GaCd2Ag (space group R3m, rhombohedral)
functional: PBEsol
formation energy: 0.00 eV per atom

Pt4SiP (space group R-3m, rhombohedral)
functional: PET-OMat-S (machine-learned potential)
formation energy: -0.49 eV per atom